Simulation summary

[TASK] GeHgSe2 (R3m): theoretical direct band gap = 0.204 eV